crystal; symmetry; functional; remark; mixing energy relative to SnS₂ and SiS₂ in the I4̄2d structure [meV/atom]
SnSiS4; I-4; DFT-r2SCAN; doubtful: it includes the strain energy of another functional's geometry; -18.19